Computed values

According to WC, ordered LaZn0.25Cd0.5Hg0.25Si (C2) (remark: doubtful: it includes the strain energy of another functional's geometry) has an energy of mixing from La2ZnCdSi2 and La2CdHgSi2 in the Imm2 structure of -0.728 meV/atom.